Simulation summary

reaction Ru(Me-amd)2(CO)2* + H* → Ru(Me-amd)(CO)2* + HMe-amd* on Ru(10-11), HMe-amd: N,N'-dimethylacetamidine, Me-amd: N,N'-dimethylacetamidinate
functional: optB88-vdW//rev-vdW-DF2
remark: the same calculation in rev-vdW-DF2 missed its lab check; the saddle is only one stage's, and another may be higher; DFT didn't follow the whole path
activation barrier from the separately adsorbed reactants: 1.67 eV

the reaction NH3* + Cl* → NH2* + HCl* on Mo(110)
functional: RPBE//rev-vdW-DF2
remark: probably too high; only an estimate, as no saddle converged
activation barrier from the separately adsorbed reactants: 1.85 eV

reaction Ir(cod)* + O* → Ir(cyclo[CCH2CH2CHCHCH2CH2CH])* + OH* on Ir(111), cod: 1,5-cyclooctadiene
functional: r²SCAN+rVV10//rev-vdW-DF2
remark: the same calculation in rev-vdW-DF2 missed its lab check
activation barrier from the separately adsorbed reactants: 1.47 eV

reaction TiCl4* + Al* → TiCl3* + AlCl* on Al-terminated γ-TiAl(110)
functional: rev-vdW-DF2
remark: this method missed its lab check; the saddle is only one stage's, and another may be higher; DFT didn't follow the whole path
activation barrier from the separately adsorbed reactants: 0.17 eV

reaction Rh(C2H4)2(acac)* + O* → Rh(C2H4)2* + CH3C(O)2CHC(CH3)O* on Rh(111), acac: acetylacetonate
functional: RPBE//rev-vdW-DF2
remark: only an estimate, as no saddle converged
activation barrier from the separately adsorbed reactants: 1.28 eV

the reaction TiI* + H* → Ti* + HI* on Al-terminated Al3Ti(110)
functional: r²SCAN+rVV10//rev-vdW-DF2
remark: the same calculation in rev-vdW-DF2 missed its lab check; a lower minimum lies just before the saddle; the top lies below the separated reactants or products
activation barrier from the separately adsorbed reactants: 2.39 eV

c-[C(O)CCHCHCHCHCHCH]* + O* → c-[C(O)CCCHCHCHCHCH]* + OH* on Cu(111)
functional: rev-vdW-DF2
remark: this method missed its lab check
activation barrier from the separately adsorbed reactants: 1.25 eV

CH(ad) + O(ad) → C(ad) + OH(ad) on (111)-oriented Ni
functional: optB88-vdW//rev-vdW-DF2
remark: the same calculation in rev-vdW-DF2 missed its lab check
activation barrier from the separately adsorbed reactants: 1.86 eV

elementary step W(OH)F4* + H* → WF4* + H2O* on W(110)
functional: optB88-vdW//rev-vdW-DF2
remark: the same calculation in rev-vdW-DF2 missed its lab check; the saddle is only one stage's, and another may be higher; DFT didn't follow the whole path
activation barrier from the separately adsorbed reactants: 1.85 eV

reaction Si2H6* + I* → SiH3SiH2* + HI* on Si-terminated tetragonal MoSi2(112)
functional: rev-vdW-DF2
remark: this method missed its lab check
activation barrier from the separately adsorbed reactants: 1.07 eV

the reaction Ti(Cp)* + H* → Ti* + CpH* on Si-terminated C49-TiSi2(021) (axes a < c < b)
functional: r²SCAN+rVV10//rev-vdW-DF2
remark: the same calculation in rev-vdW-DF2 missed its lab check; only an estimate, as no saddle converged
activation barrier from the separately adsorbed reactants: 2.97 eV

RuF5(ad) + Al(N(CH3)2)3(ad) → RuF4(ad) + Al(N(CH3)2)3F(ad) on RuAl(100) (Al-terminated)
functional: r²SCAN+rVV10//rev-vdW-DF2
remark: the same calculation in rev-vdW-DF2 missed its lab check; the saddle has no imaginary mode on a rigid slab; further bonds break past the saddle
activation barrier from the separately adsorbed reactants: 0.01 eV

reaction NH* + O* → OH* + N* on Mo/N-terminated β-Mo2N(001)
functional: rev-vdW-DF2
remark: this method missed its lab check; the barrier may be too low, as DFT didn't follow the whole path; a much lower path may exist
activation barrier from the separately adsorbed reactants: 1.31 eV